Calculated properties

crystal, case, functional, remark, result
clean Ru(0001), "reaction Ru(tmm)(CO)3 → Ru(tmm)(CO)3* (between the inhibitors; Ru(tmm)(CO)3 = tricarbonyl(trimethylenemethane)ruthenium) at a full inhibitor layer of thiophene (bound by thiophene → C4H4S*; 2.5 per nm²), less one molecule per cell,, lateral cell area 1.57 nm², under 10 Pa of gas", transition-state theory on rev-vdW-DF2//r²SCAN+rVV10, "not checked against measurements; from a constrained structure, not a true saddle; the top may be a constrained point on the way into the layer; with estimated vibrations", log10 of the rate constant of the reaction from the adsorbed state in s⁻¹ (250 °C) 10.0
a-Si3N4 surface bearing 4.3 NH2 groups and 4.3 NH groups per nm², "reaction N-H* + AlH3(NMe3) → N-AlH2(NMe3)* + H2 (AlH3(NMe3) = trihydrido(trimethylamine)aluminium), lateral cell area 1.16 nm², under 10 Pa of gas", transition-state theory on optB88-vdW//r²SCAN+rVV10, r2SCAN+rVV10 missed its lab check on sticking probabilities; its edge-sharing tetrahedra may be unusually reactive; one patch of a glass that a learned potential made; the slab has a lower form; with estimated vibrations, log10 of the rate constant of the reaction from the adsorbed state in s⁻¹ (250 °C) 1.6
clean Pt(111), "reaction Hf(MeCp)2Me2 → Hf(MeCp)2Me* + Me* (Hf(MeCp)2Me2 = dimethylbis(methylcyclopentadienyl)hafnium), lateral cell area 1.07 nm², under 10 Pa of gas", transition-state theory on rev-vdW-DF2//r²SCAN+rVV10, "this method missed its lab check on sticking probabilities; a lower, reacted state exists; its electronic state is in doubt; with estimated vibrations", log10 of the rate constant of the reaction from the adsorbed state in s⁻¹ (250 °C) 10.9
a-HfO2 with a surface OH coverage of 6.7 per nm², "reaction [CH3S]* + Hf(NMe2)4 → NMe2* + [CH3S]Hf(NMe2)3 (Hf(NMe2)4 = tetrakis(dimethylamido)hafnium) at a full inhibitor layer of methanethiol (bound by MeSH + OH* → CH3S* + H2O; 3.3 per nm²), less one molecule per cell,, lateral cell area 1.19 nm², under 10 Pa of gas", transition-state theory on optB88-vdW//r²SCAN+rVV10, "not checked against measurements; from a constrained structure, not a true saddle; one patch of a glass that a learned potential made; the products lie above the transition state; with estimated vibrations", log10 of the rate constant of the reaction from the adsorbed state in s⁻¹ (250 °C) 6.0
clean W(110), "reaction [C2H6N]* + Hf(NEtMe)4 → NEtMe* + [C2H6N]Hf(NEtMe)3 (Hf(NEtMe)4 = tetrakis(ethylmethylamido)hafnium) at a full inhibitor layer of bis(dimethylamino)dimethylsilane (bound by SiMe2(NMe2)2 → SiC4H12N* + C2H6N*; 1.3 per nm²), lateral cell area 1.48 nm², under 10 Pa of gas", transition-state theory on optB88-vdW//r²SCAN+rVV10, "not checked against measurements; from a constrained structure, not a true saddle; with estimated vibrations", log10 of the rate constant of the reaction from the adsorbed state in s⁻¹ (250 °C) -23.6
amorphous SiO2 with 4.1 OH per nm², "reaction O-[C4H12NSi]* + HfCp2Me2 → O-Hf(C5H5)2Me* + [C4H12NSi]Me (HfCp2Me2 = bis(cyclopentadienyl)dimethylhafnium) at a full inhibitor layer of bis(dimethylamino)dimethylsilane (bound by SiMe2(NMe2)2 + H* → SiC4H12N* + C2H7N; 2.1 per nm²), 1.45 nm² cell, gas at 10 Pa", transition-state theory on rev-vdW-DF2//r²SCAN+rVV10, "not checked against measurements; a higher saddle may lie on the way; from a constrained structure, not a true saddle; one patch of a glass that a learned potential made; the slab has a lower form; with estimated vibrations", log10 of the rate constant of the reaction from the adsorbed state in s⁻¹ (250 °C) -16.2
a-Al2O3 with a surface OH coverage of 7.2 per nm², "reaction O-H* + MoF6 → O-MoF5* + HF at a full inhibitor layer of butylphosphonic acid (bound by BuPO3H2 + OH* → PC4H10O3* + H2O; 5.4 per nm²), lateral cell area 1.11 nm², under 10 Pa of gas", transition-state theory on optB88-vdW//r²SCAN+rVV10, "not checked against measurements; from a constrained structure, not a true saddle; one patch of a glass that a learned potential made; the reference layer relaxed to a lower form; the slab has a lower form; with estimated vibrations", log10 of the rate constant of the reaction from the adsorbed state in s⁻¹ (400 °C) -29.6
bare Mo(110), "reaction Mo(CO)6 → Mo(CO)5* + CO* at a full inhibitor layer of pivalic acid (bound by tBuCOOH → C5H9O* + O* + ½ H2; 2.6 per nm²), 1.54 nm² cell, gas at 10 Pa", transition-state theory on optB88-vdW//r²SCAN+rVV10, not checked against measurements; with estimated vibrations, log10 of the rate constant of the reaction from the adsorbed state in s⁻¹ (250 °C) -15.9
bare TiN(100) surface, "reaction [C2H5O]* + Mo(NtBu)2(NMe2)2 → NMe2* + [C2H5O]Mo(NtBu)2(NMe2) (Mo(NtBu)2(NMe2)2 = bis(tert-butylimido)bis(dimethylamido)molybdenum) at a full inhibitor layer of ethanol (bound by EtOH → C2H5O* + ½ H2; 6.7 per nm²), less one molecule per cell,, lateral cell area 1.78 nm², under 10 Pa of gas", transition-state theory on optB88-vdW//r²SCAN+rVV10, "not checked against measurements; from a constrained structure, not a true saddle; with estimated vibrations", log10 of the rate constant of the reaction from the adsorbed state in s⁻¹ (250 °C) -17.5
bare Cu(111), "reaction Ru(EtCp)2 → Ru(EtCp)* + EtCp* (Ru(EtCp)2 = bis(ethylcyclopentadienyl)ruthenium) at a full inhibitor layer of iodoethane (bound by EtI → C2H5* + I*; 2.7 per nm²), less one molecule per cell,, 1.48 nm² cell, gas at 10 Pa", transition-state theory on optB88-vdW//r²SCAN+rVV10, "not checked against measurements; an unconfirmed saddle; the inhibitors move aside, over an unknown barrier; with estimated vibrations", log10 of the rate constant of the reaction from the adsorbed state in s⁻¹ (250 °C) -7.7